Calculated properties

Crystal	Symmetry	Theory	Equilibrium electron-hole pair density of the undoped crystal at 600 K [cm⁻³]	Equilibrium electron-hole pair density of the undoped crystal at 900 K [cm⁻³]
TlInS2 (thallium indium disulfide)	R-3m, rhombohedral	HSE06 + SOC	5.7e+14	5.3e+16